Computed values

r²SCAN ΔSCF on r²SCAN+rVV10 geometries run on clean Pt(111), C atom (in CH3Al; bonded to 3 H and Al) of reacted AlMe3 (split into CH3Al (on Pt) and 2 × CH3 (on Pt)), adsorption density 0.94 nm⁻² (remark: not checked against measurements; other products may be lower) finished: vacuum-referenced C 1s BE shift (adsorbate-free substrate's work function added) from the vapor-phase AlMe3 value for C with bonds to 3 H and Al = -0.42 eV, initial-state part of the C 1s shift (relative to C bonded to 3 H and Al in gaseous AlMe3, after adding the adsorbate-free surface's work function) = 1.57 eV, final-state (screening) part of the C 1s shift (relative to C bonded to 3 H and Al in gaseous AlMe3, after adding the adsorbate-free surface's work function) = -1.99 eV